Calculated properties

| formula | space group | method | remark | direct absorption onset at α = 1 μm⁻¹ [eV] | calculated absorption onset relative to the band gap [eV] | direct absorption onset at α = 10 μm⁻¹ [eV] | α_dir(589 nm) [per μm] | ideal PCE at 0.5 μm absorber thickness (direct transitions only) [%] |
|---|---|---|---|---|---|---|---|---|
| I6O18PtRb2 | R-3 | r²SCAN shifted to the HSE06 gap | - | 4.13 | 0.07 | 4.57 | 0.00 | 0.0 |
| BaNa2O7Pa2 | I4/mmm | r²SCAN shifted to the HSE06 gap | - | 5.48 | 0.36 | 5.91 | 0.00 | 0.0 |
| Al2HgO4 | I-4 | r²SCAN shifted to the HSE06 gap | - | 3.70 | 0.69 | 4.34 | 0.00 | 0.4 |
| C15H12Cl2N2 | P-1 | r²SCAN+rVV10 shifted to the HSE06 gap | - | 4.16 | 0.15 | 4.77 | 0.00 | 0.0 |
| alpha-Na2NpO4 | - | r²SCAN shifted to the HSE06 gap | - | 4.26 | 0.83 | 4.73 | 0.00 | 0.2 |
| C6HCl6N | Pbcm | r²SCAN+rVV10 shifted to the HSE06 gap | - | 4.43 | 0.10 | 4.49 | 0.00 | 0.0 |
| C8H21NO3Se | P-1 | r²SCAN+rVV10 shifted to the HSE06 gap | - | 6.09 | 0.01 | 6.10 | 0.00 | 0.0 |
| O6PmSbTi | P-31c | r²SCAN shifted to the HSE06 gap | 4f levels left out | 5.01 | 0.21 | 5.17 | 0.00 | 0.0 |